First-principles data

Compound  Method  Remark  Hirshfeld atomic charge on ruthenium in reactant 1 [e]
bimolecular gas-phase O-transfer step from RuCl4 + N2O to RuOCl4 + N2  ωB97X-D3(BJ)  a ground state's spin is unsure  0.51